Computed values

Compound & Space group & Case & Functional & Remark & Result \\
\hline
Pd4Au4Ag & - & (100) film, about 8 Å thick (on the ordered crystal's own axes) & SCAN+rVV10 & - & theoretical band gap E_g 0.00 eV \\
ordered InTe0.4Se0.4S0.2 & R3m, rhombohedral & (11-20) surface, 6.2 Å thick & DFT-HSE06 & - & average DOS within approximately ±0.2 eV of the Fermi level 0.304 states/eV per atom \\
ordered SrS0.8Se0.2 & C2/m, monoclinic & (1 0 0) surface, 18.4 Å thick & DFT-HSE06 & - & theoretical band gap E_g 1.64 eV \\
Sr4Ca3Zn2 intermetallic & C2/m, monoclinic & - & WC & doubtful: it includes the strain energy of another functional's geometry & heat of formation 0.01 eV per atom \\
Ca2MnPd9 intermetallic & P4/mmm, tetragonal & neutral palladium-on-calcium antisite, 24-atom simulation cell, with respect to the elemental phases & MACE-MPA-0 (machine-learned potential) & - & E_form 2.13 eV \\
MgLaY intermetallic & - & (100)-oriented slab, approximately 8 Å thick, with In on the outermost Mg sites & DFT-HSE06 & - & theoretical band gap E_g 0.00 eV \\
Pt2AuZn6 & C2/m & (010) surface, 7.6 Å film & HSE12s & doubtful: it includes the strain energy of another functional's geometry & E_surf 1.24 J m⁻² \\
CaPtSn & P-62m & (10-10) surface, 6.4 Å film & SG4 & - & average DOS within approximately ±0.2 eV of the Fermi level 0.471 states/eV per atom \\
NbW4Mo2 intermetallic & Fmm2, orthorhombic & (1 0 0) surface, 7.9 Å thick & r²SCAN+SOC & - & workfunction 4.09 eV \\
ordered YSc0.5Ga0.5N2 & C2/m, monoclinic & - & r²SCAN+D3(BJ) & - & electron band mass 0.32 mₑ \\
La2Ir3CuAl4 intermetallic & C222, orthorhombic & - & HISS & - & average DOS within approximately ±0.4 eV of the Fermi level 0.528 states/eV per atom \\
CsCaSbBr6 & P312, trigonal & - & DFT-HSE06 & - & theoretical widest gap in the density of states around E_F 3.872 eV; theoretical occupied-unoccupied gap 3.872 eV \\
strontium tantalum titanium oxide (Sr4TaTi3O12) & Im-3m, cubic & neutral native oxygen interstitial, 40-atom supercell & DFT-r2SCAN & - & max. displacement of host atoms 0.698 Å \\
In2GaBP4 & Pmm2, orthorhombic & - & PET-OMAD-S (machine-learned potential) & - & heat of formation -0.12 eV per atom \\
RuB (ruthenium monoboride) & Immm, orthorhombic & (1 0 0) surface, 4.3 Å thick & DFT-r2SCAN & - & average nearest-neighbor distance 1.987 Å; z_max − z_min of the slab's atomic positions 2.698 Å; minimum nearest-neighbour distance 1.834 Å \\
Zr2Pd4ZnAl intermetallic & P-3m1, trigonal & neutral zinc vacancy defect, 72-atom supercell & mTASK & - & average DOS within approximately ±0.4 eV of the Fermi level 0.484 states/eV per atom \\